DFT results

| compound | case | functional | remark | change in the Fermi level's distance below the VBM on including SOC (rigid bands of the undoped host holding as many holes) [eV] |
|---|---|---|---|---|
| F-43m AlSb containing 2.7×10²⁰ cm⁻³ of Mg_Al defects (1.56% of Al sites) | neutral dopant superlattice, r2SCAN+rVV10 cell parameters of the undoped host | DFT (r2SCAN) | not checked against measurements | 0.101 |